Relaxed structures from a DFT study of Mn on Si's site at the perfect 60° dislocation in Si (Fd-3m)

They can include metastable forms and reference structures, such as a clean host or a free molecule. Learned potentials proposed many of the starting structures, and made any amorphous part.

The defect in the dipole's cell (MnSi575, charge +1, net moment 3.6 μB), relaxed in r2SCAN:
576
Lattice="18.2425 -18.9558 -1.0481 21.6862 18.9558 0.6063 0 0 15.3992" pbc="T T T"
Si 23.89 -0.39 -0.204
Si 26.058 0.473 -0.224
Si 17.627 -2.76 -0.066
Si 19.819 -16.201 0.012
Si 22.105 -15.4 0.023
Si 20.056 -6.714 0.047
Si 22.269 -5.914 0.045
Si 15.476 -3.597 0.003
Si 22.117 -3.546 -0.041
Si 24.334 -2.729 -0.021
Si 15.472 -15.432 0.066
Si 15.635 -13.081 0.136
Si 22.274 -13.03 0.071
Si 24.548 -12.264 0.11
Si 17.842 -12.249 0.088
Si 17.893 -9.888 0.105
Si 24.598 -9.867 0.106
Si 20.105 -9.08 0.08
Si 13.499 -6.835 0.144
Si 26.852 -6.632 0.117
Si 15.642 -5.951 0.084
Si 29.112 -3.264 0.136
Si 11.298 -3.178 0.141
Si 13.539 -9.154 0.175
Si 26.854 -9.062 0.164
Si 29.101 -5.73 0.181
Si 11.34 -9.889 0.344
Si 10.891 -0.93 0.329
Si 31.551 -2.613 0.378
Si 9.129 -6.147 0.479
Si 38.79 -0.424 0.518
Si 32.231 -0.298 0.49
Si 34.51 0.397 0.535
Si 6.915 -6.793 0.601
Si 9.144 -3.861 0.589
Si 34.94 2.731 0.731
Si 4.993 -2.746 0.757
Si 30.794 3.842 0.911
Si 33.025 6.76 0.886
Si 5.434 -0.41 0.971
Si 7.708 0.312 1.039
Si 1.141 0.411 0.976
Si 30.809 6.125 1.017
Si 8.398 2.622 1.133
Si 28.602 9.856 1.133
Si 28.687 3.013 1.283
Si 10.84 3.294 1.34
Si 10.84 5.748 1.294
Si 26.469 6.757 1.285
Si 13.087 9.066 1.313
Si 26.414 9.09 1.279
Si 24.306 13.062 1.345
Si 29.224 0.748 1.432
Si 17.675 5.914 1.429
Si 24.302 5.934 1.381
Si 13.093 6.639 1.357
Si 19.888 6.71 1.424
Si 19.837 9.074 1.398
Si 15.343 9.866 1.374
Si 22.049 9.877 1.37
Si 22.098 12.237 1.395
Si 15.39 12.262 1.377
Si 17.665 13.023 1.415
Si 24.461 15.416 1.421
Si 15.62 2.727 1.49
Si 22.31 2.746 1.525
Si 17.829 3.548 1.508
Si 24.459 3.586 1.464
Si 17.831 15.392 1.469
Si 20.117 16.188 1.479
Si 13.974 -0.455 1.671
Si 20.556 -0.409 1.707
Si 16.114 0.39 1.657
Si 22.743 0.408 1.708
Si 27.223 -0.303 1.791
Si 18.752 -15.401 1.948
Si 18.759 -3.563 1.874
Si 25.548 -3.501 1.941
Si 14.375 -2.805 1.921
Si 20.946 -2.757 1.862
Si 16.514 -16.238 1.972
Si 18.928 -13.04 2.004
Si 21.167 -12.237 1.997
Si 21.221 -9.868 2.005
Si 16.801 -9.094 2.036
Si 23.459 -9.078 2.021
Si 16.742 -6.74 2.009
Si 23.423 -6.698 1.983
Si 18.927 -5.924 1.964
Si 25.657 -5.883 2.02
Si 12.363 -3.907 2.046
Si 27.79 -2.621 2.005
Si 14.586 -12.256 2.071
Si 14.617 -9.921 2.096
Si 27.975 -9.913 2.108
Si 30.231 -6.606 2.132
Si 12.436 -6.19 2.121
Si 10.237 -9.167 2.305
Si 32.523 -5.877 2.253
Si 32.65 -3.492 2.299
Si 10.23 -6.867 2.366
Si 34.994 -2.762 2.36
Si 31.329 0.689 2.419
Si 5.867 -5.968 2.547
Si 8.127 -2.952 2.548
Si 35.507 -0.432 2.457
Si 37.772 0.378 2.466
Si 5.94 -3.641 2.651
Si 33.98 3.625 2.682
Si 10.844 -0.896 2.774
Si 31.779 2.958 2.781
Si 34.07 5.951 2.783
Si 2.187 -0.398 2.902
Si 4.474 0.406 2.938
Si 8.566 -0.668 2.959
Si 4.951 2.744 2.996
Si 29.715 6.828 2.98
Si 29.696 9.129 3.038
Si 7.297 3.469 3.06
Si 7.42 5.861 3.092
Si 27.561 6.004 3.208
Si 9.708 6.605 3.195
Si 11.963 9.912 3.218
Si 25.321 9.909 3.199
Si 25.352 12.242 3.248
Si 12.146 2.627 3.319
Si 27.647 3.67 3.291
Si 14.283 5.88 3.302
Si 16.518 6.694 3.34
Si 23.195 6.727 3.305
Si 16.481 9.074 3.308
Si 23.139 9.081 3.287
Si 18.72 9.861 3.322
Si 18.773 12.23 3.337
Si 21.014 13.03 3.33
Si 25.547 2.784 3.404
Si 14.393 3.497 3.379
Si 21.175 3.557 3.432
Si 21.009 5.916 3.352
Si 21.19 15.391 3.394
Si 23.434 16.219 3.372
Si 12.689 0.308 3.499
Si 18.991 2.749 3.452
Si 17.227 -0.42 3.62
Si 19.395 0.403 3.607
Si 23.911 -0.399 3.674
Si 26.071 0.476 3.683
Si 15.488 -3.599 3.847
Si 22.108 -3.556 3.81
Si 17.636 -2.764 3.789
Si 24.324 -2.744 3.833
Si 19.818 -16.199 3.864
Si 15.472 -15.433 3.911
Si 22.101 -15.395 3.873
Si 22.271 -13.028 3.921
Si 17.844 -12.252 3.938
Si 20.103 -9.085 3.929
Si 20.051 -6.719 3.894
Si 15.643 -5.954 3.939
Si 22.264 -5.923 3.894
Si 11.221 -2.996 3.854
Si 15.635 -13.078 3.978
Si 24.545 -12.264 3.958
Si 17.891 -9.891 3.955
Si 24.594 -9.871 3.955
Si 26.85 -9.072 4.015
Si 13.514 -6.871 4.048
Si 26.843 -6.647 3.97
Si 29.096 -5.761 4.035
Si 29.089 -3.312 3.988
Si 13.547 -9.182 4.053
Si 11.34 -9.905 4.199
Si 31.524 -2.652 4.215
Si 9.138 -6.097 4.317
Si 32.149 -0.337 4.326
Si 6.924 -6.757 4.445
Si 9.137 -3.799 4.414
Si 38.805 -0.432 4.381
Si 34.457 0.4 4.375
Si 5.016 -2.748 4.623
Si 34.934 2.734 4.578
Si 33.019 6.744 4.739
Si 1.132 0.414 4.825
Si 30.805 3.786 4.774
Si 5.53 -0.422 4.862
Si 30.804 6.083 4.865
Si 7.875 0.291 4.976
Si 8.43 2.628 4.994
Si 28.6 9.892 4.981
Si 10.846 5.753 5.149
Si 26.433 6.837 5.096
Si 26.399 9.151 5.108
Si 10.855 3.301 5.198
Si 24.296 5.942 5.226
Si 13.097 6.641 5.208
Si 13.088 9.067 5.164
Si 19.836 9.075 5.248
Si 15.346 9.861 5.227
Si 22.049 9.88 5.218
Si 22.098 12.241 5.246
Si 15.395 12.253 5.232
Si 24.312 13.056 5.198
Si 15.607 2.728 5.336
Si 28.716 2.958 5.263
Si 24.442 3.587 5.312
Si 17.671 5.912 5.278
Si 19.885 6.709 5.273
Si 17.668 13.015 5.268
Si 17.84 15.381 5.325
Si 24.475 15.414 5.281
Si 20.12 16.183 5.331
Si 22.295 2.751 5.37
Si 17.822 3.543 5.355
Si 13.843 -0.5 5.492
Si 20.542 -0.414 5.549
Si 16.011 0.379 5.488
Si 22.704 0.408 5.538
Si 18.758 -3.57 5.729
Si 20.942 -2.761 5.713
Si 27.246 -0.326 5.666
Si 16.51 -16.236 5.823
Si 18.751 -15.405 5.801
Si 23.417 -6.704 5.835
Si 18.931 -5.929 5.815
Si 12.291 -3.737 5.808
Si 25.539 -3.509 5.793
Si 14.379 -2.808 5.758
Si 18.927 -13.043 5.857
Si 14.596 -12.276 5.926
Si 21.166 -12.241 5.85
Si 21.217 -9.872 5.857
Si 16.803 -9.096 5.887
Si 23.456 -9.084 5.873
Si 16.747 -6.741 5.861
Si 12.389 -6.062 5.936
Si 25.652 -5.891 5.874
Si 27.787 -2.642 5.858
Si 14.631 -9.95 5.957
Si 27.975 -9.914 5.96
Si 30.231 -6.613 5.989
Si 10.242 -9.144 6.144
Si 32.522 -5.878 6.103
Si 32.645 -3.492 6.148
Si 10.223 -6.842 6.206
Si 34.991 -2.763 6.205
Si 35.486 -0.429 6.296
Si 37.762 0.38 6.311
Si 31.376 0.651 6.285
Si 5.884 -5.958 6.406
Si 8.189 -2.949 6.422
Si 29.092 0.878 6.389
Si 5.985 -3.628 6.515
Si 33.999 3.624 6.541
Si 31.811 2.939 6.644
Si 34.075 5.949 6.635
Si 2.161 -0.398 6.742
Si 4.432 0.416 6.753
Si 4.946 2.748 6.84
Si 29.709 6.85 6.81
Si 8.769 -0.724 6.916
Si 7.295 3.481 6.902
Si 7.417 5.869 6.939
Si 29.702 9.149 6.874
Si 27.503 6.169 7.029
Si 9.707 6.608 7.045
Si 27.57 3.886 7.06
Si 23.14 9.088 7.135
Si 11.964 9.908 7.072
Si 25.326 9.91 7.063
Si 25.364 12.246 7.106
Si 12.15 2.597 7.179
Si 25.555 2.793 7.232
Si 14.391 3.487 7.233
Si 14.282 5.874 7.155
Si 21.009 5.918 7.201
Si 16.517 6.69 7.193
Si 23.193 6.736 7.15
Si 16.48 9.071 7.162
Si 18.719 9.858 7.175
Si 18.771 12.227 7.193
Si 21.011 13.026 7.183
Si 21.182 15.387 7.248
Si 23.421 16.216 7.219
Si 18.984 2.749 7.3
Si 21.167 3.557 7.28
Si 17.211 -0.418 7.438
Si 12.755 0.283 7.423
Si 19.385 0.401 7.442
Si 23.814 -0.403 7.5
Si 25.952 0.443 7.482
Si 17.625 -2.76 7.634
Si 19.817 -16.204 7.719
Si 22.103 -15.403 7.727
Si 20.049 -6.722 7.748
Si 22.26 -5.925 7.746
Si 15.475 -3.597 7.703
Si 22.103 -3.559 7.661
Si 24.311 -2.738 7.678
Si 15.477 -15.437 7.771
Si 15.636 -13.085 7.838
Si 22.272 -13.034 7.774
Si 17.841 -12.253 7.79
Si 24.546 -12.269 7.812
Si 17.89 -9.892 7.807
Si 24.594 -9.874 7.808
Si 20.101 -9.086 7.781
Si 13.5 -6.833 7.844
Si 26.843 -6.646 7.821
Si 15.643 -5.95 7.784
Si 29.094 -3.304 7.841
Si 11.3 -3.175 7.84
Si 13.542 -9.151 7.874
Si 26.85 -9.072 7.867
Si 29.096 -5.756 7.888
Si 11.342 -9.881 8.042
Si 10.894 -0.927 8.028
Si 31.535 -2.639 8.066
Si 9.13 -6.141 8.18
Si 38.779 -0.425 8.247
Si 32.211 -0.331 8.209
Si 34.489 0.392 8.246
Si 6.915 -6.784 8.302
Si 9.146 -3.856 8.29
Si 34.945 2.726 8.434
Si 4.994 -2.748 8.458
Si 30.792 3.846 8.594
Si 33.026 6.77 8.579
Si 5.435 -0.411 8.672
Si 7.709 0.312 8.739
Si 1.135 0.408 8.691
Si 30.81 6.129 8.697
Si 29.035 0.924 8.842
Si 8.398 2.622 8.834
Si 28.598 9.867 8.835
Si 28.625 3.174 8.967
Si 10.841 3.293 9.04
Si 10.84 5.747 8.995
Si 26.425 6.833 8.993
Si 13.087 9.064 9.016
Si 26.394 9.145 8.986
Si 24.309 13.056 9.048
Si 24.434 3.596 9.136
Si 17.676 5.914 9.13
Si 24.285 5.946 9.074
Si 13.094 6.638 9.058
Si 19.889 6.709 9.124
Si 19.838 9.073 9.099
Si 15.344 9.864 9.08
Si 22.05 9.876 9.071
Si 22.099 12.236 9.096
Si 15.39 12.26 9.087
Si 17.665 13.022 9.122
Si 24.463 15.411 9.123
Si 15.619 2.728 9.191
Si 22.29 2.75 9.217
Si 17.828 3.548 9.208
Si 17.828 15.391 9.183
Si 20.114 16.187 9.187
Si 13.976 -0.454 9.373
Si 20.523 -0.413 9.411
Si 27.171 -0.289 9.425
Si 16.116 0.391 9.36
Si 22.693 0.409 9.406
Si 18.754 -3.567 9.576
Si 25.543 -3.492 9.636
Si 14.376 -2.805 9.622
Si 20.939 -2.758 9.563
Si 16.503 -16.241 9.684
Si 18.744 -15.404 9.653
Si 18.925 -13.042 9.707
Si 21.164 -12.238 9.699
Si 21.219 -9.869 9.706
Si 16.795 -9.099 9.737
Si 23.457 -9.078 9.722
Si 16.738 -6.745 9.71
Si 23.421 -6.697 9.683
Si 18.923 -5.928 9.665
Si 25.655 -5.878 9.721
Si 12.364 -3.906 9.746
Si 27.783 -2.6 9.696
Si 14.574 -12.266 9.769
Si 14.611 -9.929 9.796
Si 27.974 -9.915 9.811
Si 30.229 -6.613 9.84
Si 12.437 -6.189 9.821
Si 10.238 -9.163 10.003
Si 32.515 -5.868 9.96
Si 32.626 -3.477 10.012
Si 31.127 0.702 10.02
Si 10.232 -6.864 10.067
Si 34.972 -2.755 10.066
Si 8.128 -2.951 10.249
Si 35.431 -0.417 10.201
Si 37.724 0.381 10.187
Si 5.868 -5.967 10.251
Si 5.942 -3.64 10.353
Si 33.953 3.608 10.371
Si 10.847 -0.896 10.474
Si 31.751 2.925 10.455
Si 34.055 5.937 10.474
Si 2.193 -0.402 10.607
Si 4.479 0.405 10.64
Si 8.568 -0.668 10.659
Si 4.953 2.743 10.698
Si 29.717 6.83 10.667
Si 29.7 9.131 10.733
Si 7.298 3.468 10.761
Si 7.42 5.86 10.794
Si 27.534 6.09 10.899
Si 9.708 6.604 10.897
Si 11.963 9.908 10.922
Si 25.318 9.915 10.925
Si 12.147 2.627 11.02
Si 27.596 3.781 10.954
Si 14.285 5.88 11.004
Si 16.52 6.693 11.043
Si 23.193 6.728 11.009
Si 16.482 9.073 11.012
Si 23.138 9.081 10.99
Si 18.722 9.859 11.025
Si 18.775 12.227 11.041
Si 25.351 12.246 10.962
Si 21.016 13.027 11.032
Si 25.526 2.818 11.068
Si 14.394 3.496 11.081
Si 21.173 3.558 11.133
Si 21.008 5.917 11.056
Si 21.192 15.388 11.097
Si 23.437 16.215 11.075
Si 12.69 0.308 11.201
Si 18.99 2.748 11.155
Si 17.225 -0.422 11.328
Si 23.891 -0.384 11.347
Si 19.392 0.402 11.319
Si 26.039 0.511 11.316
Si 15.485 -3.604 11.548
Si 22.112 -3.548 11.509
Si 17.634 -2.766 11.491
Si 24.327 -2.723 11.528
Si 19.819 -16.199 11.564
Si 15.441 -15.438 11.613
Si 22.101 -15.394 11.573
Si 22.272 -13.027 11.621
Si 17.834 -12.255 11.639
Si 20.101 -9.083 11.629
Si 20.053 -6.717 11.595
Si 15.639 -5.96 11.639
Si 22.267 -5.915 11.594
Si 11.221 -2.997 11.554
Si 15.621 -13.083 11.679
Si 24.545 -12.262 11.659
Si 17.888 -9.893 11.656
Si 24.594 -9.868 11.656
Si 26.849 -9.068 11.715
Si 13.509 -6.88 11.748
Si 26.841 -6.641 11.669
Si 29.087 -5.754 11.734
Si 29.081 -3.303 11.679
Si 13.536 -9.194 11.753
Si 11.329 -9.925 11.895
Si 31.481 -2.612 11.917
Si 9.139 -6.098 12.018
Si 6.925 -6.762 12.146
Si 9.138 -3.8 12.115
Si 38.8 -0.43 12.077
Si 31.879 -0.244 12.068
Si 34.292 0.42 12.097
Si 5.019 -2.749 12.324
Si 34.89 2.729 12.282
Si 30.763 3.733 12.449
Si 33.001 6.718 12.432
Si 1.129 0.415 12.521
Si 30.787 6.04 12.545
Si 5.537 -0.423 12.562
Si 7.88 0.291 12.676
Si 8.432 2.628 12.694
Si 28.604 9.884 12.682
Si 28.668 2.818 12.752
Si 10.847 5.752 12.849
Si 26.446 6.822 12.834
Si 26.406 9.141 12.832
Si 10.856 3.301 12.899
Si 24.3 5.943 12.931
Si 13.097 6.641 12.909
Si 13.088 9.067 12.866
Si 15.344 9.865 12.928
Si 22.05 9.876 12.923
Si 22.1 12.237 12.948
Si 15.392 12.259 12.933
Si 24.313 13.056 12.909
Si 15.609 2.726 13.038
Si 24.446 3.59 13.006
Si 17.672 5.909 12.981
Si 19.886 6.706 12.978
Si 19.837 9.071 12.951
Si 17.666 13.018 12.967
Si 17.832 15.384 13.023
Si 24.478 15.413 12.986
Si 20.116 16.184 13.029
Si 22.299 2.755 13.071
Si 17.825 3.541 13.059
Si 13.842 -0.502 13.195
Si 27.292 -0.186 13.232
Si 16.009 0.378 13.194
Si 22.732 0.416 13.242
Si 20.563 -0.41 13.258
Si 18.761 -3.569 13.429
Si 20.947 -2.758 13.413
Si 16.501 -16.233 13.516
Si 18.745 -15.401 13.496
Si 21.168 -12.233 13.548
Si 23.434 -6.678 13.533
Si 18.931 -5.929 13.515
Si 12.289 -3.742 13.509
Si 25.574 -3.446 13.486
Si 14.377 -2.811 13.459
Si 27.829 -2.532 13.54
Si 18.927 -13.039 13.554
Si 14.578 -12.286 13.626
Si 21.224 -9.861 13.556
Si 16.797 -9.1 13.587
Si 23.465 -9.066 13.572
Si 16.746 -6.743 13.56
Si 12.387 -6.067 13.636
Si 25.673 -5.849 13.571
Si 14.623 -9.958 13.656
Si 27.976 -9.91 13.659
Si 30.229 -6.603 13.685
Si 10.241 -9.156 13.843
Si 32.517 -5.859 13.797
Si 32.631 -3.465 13.839
Si 10.222 -6.852 13.905
Si 34.981 -2.751 13.898
Si 35.45 -0.413 13.962
Si 37.741 0.385 13.992
Si 5.885 -5.961 14.106
Si 8.189 -2.951 14.122
Si 31.053 0.679 14.133
Si 5.986 -3.631 14.216
Si 33.946 3.602 14.246
Si 34.054 5.929 14.335
Si 2.168 -0.396 14.433
Si 4.437 0.417 14.448
Si 31.742 2.918 14.355
Mn 28.708 1.209 14.529
Si 4.95 2.749 14.538
Si 29.735 6.828 14.505
Si 8.768 -0.725 14.617
Si 7.297 3.483 14.6
Si 7.419 5.87 14.638
Si 29.703 9.131 14.572
Si 27.646 3.739 14.712
Si 27.566 6.059 14.723
Si 9.708 6.611 14.744
Si 23.144 9.082 14.84
Si 11.963 9.915 14.77
Si 25.332 9.9 14.778
Si 25.367 12.239 14.814
Si 12.15 2.596 14.879
Si 25.558 2.806 14.939
Si 14.391 3.486 14.934
Si 14.281 5.872 14.856
Si 21.014 5.915 14.906
Si 16.516 6.689 14.892
Si 23.2 6.729 14.859
Si 16.479 9.07 14.859
Si 18.718 9.858 14.874
Si 18.771 12.226 14.889
Si 21.01 13.025 14.881
Si 21.183 15.386 14.943
Si 23.421 16.221 14.916
Si 18.993 2.748 15.004
Si 21.179 3.554 14.987
Si 17.22 -0.418 15.14
Si 12.751 0.281 15.123
Si 19.398 0.401 15.146
